Simulation summary

- gas-phase dissociation InH2(OiPr)⁻ → InH2 + OiPr⁻: ωB97M-V//ωB97X-D3(BJ) (remark: not checked against measurements) dissociation energy at 0 K 2.37 eV
- hydroxylated m-HfO₂(-111) slab with 2.3 singly coordinated and 2.3 bridge-bonded OH groups per nm² of surface, surface Hf atom (bonded to 7 O; 1.8 Å below the adsorbate-free surface's top heavy atom) beside reacted HBr (split into Br (on Hf) and H (on O)), adsorbate coverage of 0.76 per nm²: HSE06 ΔSCF on r2SCAN+rVV10 geometries (remark: its lab check passed, but had no case like this; other products may be lower; less sure for a transition metal in a compound) Hf 4f7/2 chemical shift referenced to the substrate's own Hf 4f7/2 line 0.17 eV